Calculated properties

Crystal & Symmetry & Case & Theory & Remark & Result \\
\hline
ordered Mg0.2Cd0.8S & I-4 & missing S atom, 2c site (0, 0.5, 0.25) & HSE06 & - & (0/+2) level relative to the valence band maximum 1.48 eV; (0/+2) level's depth below the conduction band minimum 1.11 eV \\
Ba3Ca2Si2N6 & C2/c & substitutional O impurity at the N site, 8f site at (0.06, 0.45, 0.37), most favorable growth conditions for the defect & r2SCAN with HSE06 band edges & further charges may be stable & formation energy ΔEf with the Fermi level at the center of the bandgap 0.26 eV \\
BaNi2V2O8(0001) surface & R-3 & top layer half a layer of Ba, then O & r2SCAN+U & - & outward displacement of the outermost Ba atoms relative to the slab centre -0.40 Å \\
Sr3ScCrO6 & R-3c & neutral missing Sr atom, Sr-rich conditions & r2SCAN+U & - & ΔEf 7.0 eV \\